* Pd6AlBBi (space group P-6), neutral Pd-site vacancy (V_{Pd}) (10-fold site), simulation box of 27 atoms: GGA-PBEsol near-Fermi-level density of states (DOS, window half-width ≈ 0.4 eV) 0.353 states/eV per atom
* Hf2Si2PI (space group P4mm), neutral Si vacancy, 24-atom cell: GGA-PBE near-Fermi-level density of states (DOS, window half-width ≈ 0.4 eV) 0.315 states/eV per atom
* Si2CGe (space group P3m1): AM05 near-Fermi-level density of states (DOS, window half-width ≈ 0.4 eV) 0.214 states/eV per atom
* Ni4GeSi3 (space group Amm2), Al substituting for Si (6-fold site), 16.7% Al: DFT-LDA near-Fermi-level density of states (DOS, window half-width ≈ 0.4 eV) 0.239 states/eV per atom
* scandium nitride (space group I4/mmm), biaxially strained by -1% in the (001) plane: GGA-PBE near-Fermi-level density of states (DOS, window half-width ≈ 0.4 eV) 0.036 states/eV per atom
* ZnHf3N (space group Cmcm): r²SCAN near-Fermi-level density of states (DOS, window half-width ≈ 0.4 eV) 0.537 states/eV per atom
* rocksalt gallium telluride (space group Fm-3m): GGA-PBEsol near-Fermi-level density of states (DOS, window half-width ≈ 0.4 eV) 0.372 states/eV per atom
* VTiO4 (space group Pc), neutral O interstitial (O_{i}), simulation box of 36 atoms: r²SCAN near-Fermi-level density of states (DOS, window half-width ≈ 0.4 eV) 0.163 states/eV per atom, spin polarization P close to the Fermi level 99.12 %, net spin magnetic moment per cell 6 μ_B, largest local spin magnetic moment μ_spin 0.924 μ_B
* Hf3TiN4 (space group I4/mmm), neutral C interstitial, 32-atom cell: GGA-PBE near-Fermi-level density of states (DOS, window half-width ≈ 0.4 eV) 0.328 states/eV per atom
* iridium oxide (space group P42/mnm), Al on the Ir site (Al_{Ir}), 1 in every 8 substituted: r2SCAN+rVV10 near-Fermi-level density of states (DOS, window half-width ≈ 0.4 eV) 0.455 states/eV per atom
* IrPt3Ge2Si2 (space group Pm), As substituting for Ge (next to 2 Ge, 1 Ir and 5 Pt), 12.5% As: GGA-PBE near-Fermi-level density of states (DOS, window half-width ≈ 0.4 eV) 0.285 states/eV per atom
* SnSi5C3Ge3 (space group Pm): GGA-PBE near-Fermi-level density of states (DOS, window half-width ≈ 0.4 eV) 0.097 states/eV per atom
* Heusler SnAg2Li (space group Fm-3m), neutral Sn-site vacancy (V_{Sn}), simulation box of 32 atoms: GGA-PBE (remark: doubtful) near-Fermi-level density of states (DOS, window half-width ≈ 0.4 eV) 0.280 states/eV per atom
* ordered Hf0.5Zr0.5C (space group R-3m): r²SCAN near-Fermi-level density of states (DOS, window half-width ≈ 0.4 eV) 0.139 states/eV per atom
* HfTaTi2O8 (space group C2/m): GGA-PBEsol near-Fermi-level density of states (DOS, window half-width ≈ 0.4 eV) 0.453 states/eV per atom, spin polarization P close to the Fermi level 42.20 %, largest local spin magnetic moment μ_spin 0.356 μ_B
* RhCoAl2 (space group P4/mmm), Zn substituting for Co, 25% Zn: r²SCAN near-Fermi-level density of states (DOS, window half-width ≈ 0.4 eV) 0.326 states/eV per atom, spin polarization P close to the Fermi level 16.21 %, net spin magnetic moment per cell 2.399 μ_B, largest local spin magnetic moment μ_spin 0.974 μ_B
* CaF2-type nickel disilicide, Bi on the Si site (Bi_{Si}), 1 in every 16 substituted: revTPSS near-Fermi-level density of states (DOS, window half-width ≈ 0.4 eV) 0.323 states/eV per atom
* TaSiC2 (space group P3m1), Sb on the Si site (Sb_{Si}) (site 3 of 3), 1 in every 9 substituted: optB88-vdW near-Fermi-level density of states (DOS, window half-width ≈ 0.4 eV) 0.358 states/eV per atom
* MoCrB4 (space group R-3m), P substituting for B (site 4 of 4), 12.5% P: GGA-PBE near-Fermi-level density of states (DOS, window half-width ≈ 0.4 eV) 0.476 states/eV per atom
* TiHfCN (space group I-4m2), Bi substituting for Ti, 1 in 8: r2SCAN+rVV10 near-Fermi-level density of states (DOS, window half-width ≈ 0.4 eV) 0.259 states/eV per atom
* HfTi2CN2 (space group Imm2), neutral N-site vacancy (V_{N}) (site 1 of 2), simulation box of 30 atoms: GGA-PBEsol near-Fermi-level density of states (DOS, window half-width ≈ 0.4 eV) 0.336 states/eV per atom
* TaHf3Se7Te (space group P3m1), Re on the Ta site (Re_{Ta}), 1 in every 4 substituted: rev-vdW-DF2 near-Fermi-level density of states (DOS, window half-width ≈ 0.4 eV) 0.212 states/eV per atom
* ordered HfSe1.25Te0.75 (space group Cm), P on the Se site (P_{Se}) (site 3 of 5), x_P = 20%: PBE+D3(BJ) near-Fermi-level density of states (DOS, window half-width ≈ 0.4 eV) 0.295 states/eV per atom
* ZrHf2C3 (space group P-3m1), W on the Zr site (W_{Zr}), 1 in every 4 substituted: DFT-LDA near-Fermi-level density of states (DOS, window half-width ≈ 0.4 eV) 0.206 states/eV per atom
* filled skutterudite Fe4LaP12, neutral Fe-site vacancy (V_{Fe}), simulation box of 34 atoms: revTPSS near-Fermi-level density of states (DOS, window half-width ≈ 0.4 eV) 0.219 states/eV per atom
* Hf3ZrTi4Si8 (space group Pm): DFT-LDA near-Fermi-level density of states (DOS, window half-width ≈ 0.4 eV) 0.366 states/eV per atom
* PtCu3 (space group Pm-3m): GGA-PBEsol near-Fermi-level density of states (DOS, window half-width ≈ 0.4 eV) 0.400 states/eV per atom
* MoVS4 (space group P-1): DFT-LDA near-Fermi-level density of states (DOS, window half-width ≈ 0.4 eV) 0.542 states/eV per atom
* MoTiS2Se2 (space group P-6m2), neutral Se-site vacancy (V_{Se}), simulation box of 24 atoms: DFT-LDA (remark: doubtful) near-Fermi-level density of states (DOS, window half-width ≈ 0.4 eV) 0.424 states/eV per atom
* InGa2Bi3 (space group P3m1): r²SCAN near-Fermi-level density of states (DOS, window half-width ≈ 0.4 eV) 0.129 states/eV per atom
* WNbS2Se2 (space group P-6m2): r2SCAN+D3(BJ) (remark: doubtful) near-Fermi-level density of states (DOS, window half-width ≈ 0.4 eV) 0.402 states/eV per atom
* In3Al3S7 (space group Pm): GGA-PBEsol near-Fermi-level density of states (DOS, window half-width ≈ 0.4 eV) 0.143 states/eV per atom